Formula, Symmetry, Method, r2SCAN frequency of the lowest optical mode at Γ (negative values denote imaginary frequencies) [cm^-1], r2SCAN maximum zone-center phonon frequency without the nonanalytic correction [cm^-1], DFT (r2SCAN) frequency of the lowest-lying period-doubling lattice mode (imaginary taken as negative) [cm^-1], "max. imag. phonon freq. (r2SCAN, listed as negative, 0 if none) [cm^-1]", Maximum phonon frequency (r2SCAN) [cm^-1], First moment of the normalized r2SCAN phonon density of states [cm^-1]
monoclinic Mg2Ge3O8, "C2/m, monoclinic", "r2SCAN, harmonic", 176, 770, 35, 0, 794, 427